First-principles data

Task: estimate the rev-vdW-DF2 result for substitutional Rh at the Si site 1.4 Å below the Si-terminated (011) surface of MnP-type RhSi (unit cell with b < a < c).
Answer: height h of Rh above the top atoms of the bare surface -1.43 Å, Rh displacement from the ideal lattice site 0.33 Å, Rh–Si nearest-neighbour distance 2.33 Å, distance from the Rh atom to its nearest Rh neighbor 2.52 Å, Bader net atomic charge Q(Rh) -0.34 e and maximum host-atom displacement 0.47 Å